Simulation summary

Task: estimate the r²SCAN+rVV10 result for orthorhombic Y5Sb4Te in #71.
Answer: interband ε2 (0.5 eV) 2.2, interband ε2 (0.75 eV) 0.83, interband ε2 (1 eV) 1.3, interband ε2 (1.25 eV) 5.4, interband ε2 (1.5 eV) 6.7 and interband ε2 (2 eV) 9.9

Task: estimate the r²SCAN result for hexagonal Mn6TiGe6 in #191.
Answer: field gradient Vzz (Ti) -4.26 ×10²¹ V/m², field gradient's asymmetry (Ti) 0.00, quadrupole coupling size (Ti) 25.4 MHz, highest NQR line (Ti) 5.45 MHz, field gradient Vzz (Mn) -5.19 ×10²¹ V/m² and field gradient's asymmetry (Mn) 0.39

Task: estimate the r²SCAN+rVV10 result for monoclinic MnBi2Tl3Se6 in #12.
Answer: states at Fermi level with spin-orbit coupling 0.32 per eV per atom

Q: What does r²SCAN give for Rb2AgEuF6 in P-1?
A: The hole mass (at 12° from [1−11]) is 1.8 m_e, the hole mass (at 11° from [11−1]) is 2.0 m_e and the hole mass (at 2° from [1−1−1]) is 5.6 m_e.

Q: What does r²SCAN give for tetragonal SnTi4Sb2 in #122?
A: The states at the Fermi level per eV per atom of its element (Ti 3d) is 0.70, the states at the Fermi level per eV per atom of its element (Sn 5s) is 0.006, the states at the Fermi level per eV per atom of its element (Sn 5p) is 0.088, the states at the Fermi level per eV per atom of its element (Sb 5s) is 0.006 and the states at the Fermi level per eV per atom of its element (Sb 5p) is 0.065.

Task: estimate the HSE06 result for Li2Sr2UTe5 in C2/m.
Answer: computed least direct gap 1.73 eV

Q: What does r²SCAN+rVV10 give for C6H13NO3 in P-1?
A: The bulk modulus is 11 GPa.

Task: estimate the r²SCAN result for tetragonal Sc2Gd2Ge2O in #139.
Answer: formation energy -1.65 eV/atom

Task: estimate the r²SCAN result for cubic GaZnTiSc in #216.
Answer: volume 17.0 Å³/atom

Task: estimate the r²SCAN+rVV10 result for monoclinic C16H13BBrNO2 in #4.
Answer: volume 9.9 Å³/atom

Q: What does r²SCAN give for Zr2TiIn2 in C2/m?
A: The magnetic moment is 0.00 μB/atom.

Q: What does r²SCAN give for cubic AlNiFeZr in #216?
A: The formation energy is -0.39 eV/atom.

Task: estimate the r²SCAN result for orthorhombic PtPd2CdO6 in #65.
Answer: states at Fermi level with spin-orbit coupling 0.15 per eV per atom

Q: What does r²SCAN give for tetragonal LuCaNa2F8 in #119?
A: The magnetisation is 0.075 T and the spin polarisation at Fermi level is -96 %.

Task: estimate the r²SCAN result for tetragonal Al5RhCa in #123.
Answer: interband ε2 (3 eV) 13 and interband ε2 (5 eV) 9.0

Q: What does r²SCAN+rVV10 give for tetragonal ZnH2Cl2 in #131?
A: The distance to the next valence band is 0.00 eV.